Calculated properties

- antipolar o-ZrO2 (Pbca) with 6.25% of cation sites occupied by Y and 6.25% by Ta, zero stress, one Zr28Y2Ta2O64 special quasirandom structure (SQS): PBEsol (remark: not checked against measurements) shortest cell edge in the pseudocubic setting 5.030 Å, intermediate pseudo-cubic cell parameter 5.079 Å, max(apc, bpc, cpc) 5.250 Å
- t-HfO2:Ba (P42/nmc) with 3.12% Ba on the cation sublattice and 1.56% charge-compensating V_O on the O sublattice, lattice-matched to the polar phase's (111) plane under +1% biaxial strain, own minimum-energy orientation, cation disorder from a single Hf31BaO63 SQS: r2SCAN+rVV10 (remark: not checked against measurements; the tetragonal cell is distorted, and is tetragonal only on average) shortest cell edge in the pseudocubic setting 5.109 Å, intermediate pseudo-cubic cell parameter 5.113 Å, max(apc, bpc, cpc) 5.136 Å
- t-ZrO2:Ba (P42/nmc) with 6.25% Ba on the cation sublattice and 3.12% charge-compensating V_O on the O sublattice, lattice-matched to the polar phase's (111) plane under +2% biaxial strain, own minimum-energy orientation, cation disorder from a single Zr30Ba2O62 SQS: PBEsol (remark: not checked against measurements; the tetragonal cell is distorted, and is tetragonal only on average) shortest cell edge in the pseudocubic setting 5.148 Å, intermediate pseudo-cubic cell parameter 5.169 Å, max(apc, bpc, cpc) 5.232 Å
- monoclinic (P21/c) Hf0.5Zr0.5O2 with Gd on 6.25% of the cation sites and compensating vacancies on 1.56% of the O sites, clamped to the polar phase's (001) plane at -1% biaxial strain, in its own lowest orientation, one quasi-random Hf15Zr15Gd2O63 cell: r2SCAN+rVV10 (remark: not checked against measurements) shortest cell edge in the pseudocubic setting 5.007 Å, intermediate pseudo-cubic cell parameter 5.216 Å, max(apc, bpc, cpc) 5.344 Å
- monoclinic HfO2 (P21/c) missing 3.12% of its O atoms, with the resulting vacancies uncompensated, in-plane lattice fixed to that of the (001)-oriented polar phase under -2% biaxial strain, own lowest-energy orientation, Hf32O62 supercell: PBEsol (remark: not checked against measurements) shortest cell edge in the pseudocubic setting 4.914 Å, intermediate pseudo-cubic cell parameter 5.123 Å, max(apc, bpc, cpc) 5.332 Å
- Cd:Hf0.5Zr0.5O2 in the antipolar Pbca phase, 6.25 cation% Cd, with compensating V_O on 3.12% of O sites, zero stress, one Hf15Zr15Cd2O62 special quasirandom structure (SQS): PBEsol (remark: not checked against measurements) shortest cell edge in the pseudocubic setting 5.001 Å, intermediate pseudo-cubic cell parameter 5.094 Å, max(apc, bpc, cpc) 5.244 Å
- ZrO2:Si (12.5 cat%) in the monoclinic P21/c phase, zero stress, one Zr28Si4O64 special quasirandom structure (SQS): r2SCAN (remark: not checked against measurements; the monoclinic phase is strongly distorted; a more distorted form of the stress-free monoclinic phase is lower) shortest cell edge in the pseudocubic setting 5.074 Å, intermediate pseudo-cubic cell parameter 5.129 Å, max(apc, bpc, cpc) 5.366 Å
- t-ZrO2:Lu (P42/nmc) with 6.25% Lu on the cation sublattice and 1.56% charge-compensating V_O on the O sublattice, zero stress, one Zr30Lu2O63 special quasirandom structure (SQS): r2SCAN+rVV10 (remark: not checked against measurements) shortest cell edge in the pseudocubic setting 5.091 Å, intermediate pseudo-cubic cell parameter 5.095 Å, max(apc, bpc, cpc) 5.177 Å
- monoclinic (P21/c) Hf0.5Zr0.5O2 with S on 3.12% of the anion sites, zero stress, one Hf16Zr16O62S2 special quasirandom structure (SQS): PBEsol (remark: not checked against measurements) shortest cell edge in the pseudocubic setting 5.125 Å, intermediate pseudo-cubic cell parameter 5.236 Å, max(apc, bpc, cpc) 5.252 Å
- (La, Nb)-codoped t-HfO2 (P42/nmc) with dopants on 6.25% and 6.25% of cation sites, respectively, lattice-matched to the polar phase's (001) plane under -2% biaxial strain, own minimum-energy orientation, cation disorder from a single Hf28La2Nb2O64 SQS: PBEsol (remark: not checked against measurements; the tetragonal cell is distorted, and is tetragonal only on average) shortest cell edge in the pseudocubic setting 4.955 Å, intermediate pseudo-cubic cell parameter 5.147 Å, max(apc, bpc, cpc) 5.284 Å
- monoclinic (P21/c) ZrO2 with Al on 12.5% of the cation sites and compensating vacancies on 3.12% of the O sites, with the dopants filling adjacent cation planes in turn, normal to the polar phase's a axis, no external stress, supercell composition Zr28Al4O62: r2SCAN+rVV10 (remark: not checked against measurements) shortest cell edge in the pseudocubic setting 5.122 Å, intermediate pseudo-cubic cell parameter 5.158 Å, max(apc, bpc, cpc) 5.243 Å
- monoclinic (P21/c) Hf0.5Zr0.5O2 with Sm on 18.8% of the cation sites and compensating vacancies on 4.69% of the O sites, stress-free, one quasi-random Hf13Zr13Sm6O61 cell: PBEsol (remark: not checked against measurements) shortest cell edge in the pseudocubic setting 5.207 Å, intermediate pseudo-cubic cell parameter 5.229 Å, max(apc, bpc, cpc) 5.341 Å
- monoclinic (P21/c) Hf0.5Zr0.5O2 with Ga on 6.25% of the cation sites, Sc on 6.25% of the cation sites and compensating vacancies on 3.12% of the O sites, stress-free, one quasi-random Hf14Zr14Ga2Sc2O62 cell: r2SCAN (remark: not checked against measurements) shortest cell edge in the pseudocubic setting 5.118 Å, intermediate pseudo-cubic cell parameter 5.174 Å, max(apc, bpc, cpc) 5.299 Å
- Al:ZrO2 in the antipolar Pbca phase, 6.25 cation% Al, with compensating V_O on 1.56% of O sites, zero stress, one Zr30Al2O63 special quasirandom structure (SQS): r2SCAN (remark: not checked against measurements) shortest cell edge in the pseudocubic setting 5.033 Å, intermediate pseudo-cubic cell parameter 5.091 Å, max(apc, bpc, cpc) 5.238 Å
- ZrO2 in the tetragonal P42/nmc phase, in-plane cell vectors of the polar phase's (011) plane scaled by 0% biaxial strain, own orientation of lowest energy: LDA (remark: not checked against measurements) shortest cell edge in the pseudocubic setting 5.021 Å, intermediate pseudo-cubic cell parameter 5.021 Å, max(apc, bpc, cpc) 5.213 Å
- tetragonal (P42/nmc) HfO2 with La on 6.25% of the cation sites and compensating vacancies on 1.56% of the O sites, clamped to the polar phase's (001) plane at -2% biaxial strain, in its own lowest orientation, one quasi-random Hf30La2O63 cell: r2SCAN (remark: not checked against measurements; the tetragonal cell is distorted, and is tetragonal only on average) shortest cell edge in the pseudocubic setting 4.956 Å, intermediate pseudo-cubic cell parameter 5.175 Å, max(apc, bpc, cpc) 5.253 Å